First-principles data

The (010) surface of Ga2Al3P4As (Cm) (3.9 Å film) was studied in PBEsol, where its E_surf equals 0.73 J/m^2.

The (11-20) surface of calcium nitride chloride (Ca2NCl) (#166) (7.2 Å film) was studied in HSE06@PBE, where its computed band-gap energy equals 2.09 eV.